[DFT (PBEsol)] TaNb2Mn3Co3Ga3 (Imm2): mean Nb–neighbor distance (8 nearest neighbors) = 2.544 Å
[DFT (r2SCAN)] Nb2V3Cr (Cmmm): mean Nb–neighbor distance (8 nearest neighbors) = 2.688 Å
[DFT (r2SCAN)] Nb3V2Zn (Cmmm): mean Nb–neighbor distance (8 nearest neighbors) = 2.738 Å
[DFT (r2SCAN)] Ti3Nb2AlRu6 (C2/m): mean Nb–neighbor distance (8 nearest neighbors) = 2.674 Å, mean Al–neighbor distance (8 nearest neighbors) = 2.672 Å